1. La3AsP (space group C2/m): PBEsol enthalpy of formation -1.18 eV per atom
2. NbFeO4 (space group F222): HSE06 enthalpy of formation -2.32 eV per atom